With PET-OMat-S (machine-learned potential), we obtain for Pu2Ni (space group P-62m) (remark: not the ground state) a ΔEf of -0.11 eV per atom.
With DFT (LDA), we obtain for Mn2ReAl5 (space group Amm2) (remark: doubtful: it includes the strain energy of another functional's geometry) a ΔEf of -0.15 eV per atom.
With WC, we obtain for Cu2InBSe4 (space group Aem2) (remark: doubtful: it includes the strain energy of another functional's geometry) a ΔEf of -0.22 eV per atom.
With SCAN+rVV10, we obtain for In2BiO5 (space group C2/c) (remark: doubtful: it includes the strain energy of another functional's geometry) a ΔEf of -1.49 eV per atom.
Calculations on MgCo4Zn3 (space group P4/mmm) with MACE-MPA-0 (machine-learned potential) (remark: doubtful: it relaxed to a cell whose proportions differ from the given one's by over 8%) yield a ΔEf of 0.06 eV per atom.
With DFT (PBEsol), we obtain for Au4Si (space group I4/m) a ΔEf of 0.06 eV per atom.
With DFT (PBEsol), we obtain for Co2PtCu (space group Pmmm) a ΔEf of 0.04 eV per atom.
With rev-vdW-DF2, we obtain for TaPt4Se10 (space group C2/m) a ΔEf of -0.40 eV per atom.
Calculations on TiMo2S8 (space group C2/m) with r²SCAN-L (remark: doubtful: it includes the strain energy of another functional's geometry) yield a ΔEf of -0.56 eV per atom.
Calculations on BaZnBiSb (space group I4/mmm) with PET-OMat-S (machine-learned potential) yield a ΔEf of -0.56 eV per atom.
With r²SCAN+SOC, we obtain for La2Zn3Si (space group Fmmm) (remark: doubtful: it includes the strain energy of another functional's geometry) a ΔEf of -0.53 eV per atom.
Calculations on C4H12Cl2CuN20 (space group P4nc) with r²SCAN+D3(BJ)-ATM yield a ΔEf of -0.05 eV per atom.
With DFT (r2SCAN), we obtain for V5MnNi4 (space group P4/mmm) (remark: doubtful) a ΔEf of -0.13 eV per atom.
With DFT (r2SCAN), we obtain for Zr3NbAl2C2 (space group P-3m1) (remark: doubtful: it includes the strain energy of another functional's geometry) a ΔEf of -0.73 eV per atom.
With DFT (LDA), we obtain for ScSi2 (scandium disilicide) (space group I41/amd) (remark: doubtful: it includes the strain energy of another functional's geometry) a ΔEf of -0.46 eV per atom.
Calculations on BiSF (space group P63mc) with rSCAN (remark: doubtful: it includes the strain energy of another functional's geometry) yield a ΔEf of -1.36 eV per atom.